Calculated properties

Crystal & Symmetry & Method & Result & experiment \\
\hline
PbSe & P4/nmm, tetragonal & r²SCAN & calculated density 8.05 g/cm³; energy above the lowest-energy combination of other phases 170 meV per atom; cohesive energy (E$_{coh}$) 3.18 eV atom⁻¹ & PbSe (Fm-3m): cohesive energy 523 kJ/mol (heats of formation); PbSe (rock salt, Fm-3m): density 8.26 g/cm³ \\
InPrTe$_2$ & R$\bar{3}$m, rhombohedral & GGA-PBE & formation enthalpy -1.00 eV atom⁻¹ & - \\
Ru$_2$VSi$_2$ & C2/m, monoclinic & GGA-PBE & formation enthalpy -0.35 eV atom⁻¹ & - \\
VMgICl$_3$ & C2/m, monoclinic & r2SCAN+U & V/N 27.0 Å³ per atom & - \\
PdMg$_4$O$_5$ & C2/m, monoclinic & GGA-PBE & formation enthalpy -2.16 eV atom⁻¹ & - \\
Co2RhO6 & P-31m & r²SCAN & maximum on-site magnetic moment 0.89 μB; saturation magnetization 0.12 T; absolute spin polarisation at the Fermi level 99 %; E(lowest non-FM order) − E(FM) -22 meV per magnetic atom & - \\
RbBaBO3 & C2/m & r²SCAN & calculated density 4.72 g/cm³; energy above the lowest-energy combination of other phases 25 meV per atom; cohesive energy (E$_{coh}$) 5.54 eV atom⁻¹ & - \\
Fe$_8$TaHf$_3$ & P3m1, trigonal & r²SCAN & calculated density 11.27 g/cm³; energy above the lowest-energy combination of other phases 16 meV per atom; cohesive energy (E$_{coh}$) 5.56 eV atom⁻¹; N(E$_F$) 0.57 per eV per atom & - \\